Zn4SeSPo2 [I-4], +3% uniaxial strain along [110] by r²SCAN -> volume per atom 26.2 Å³/atom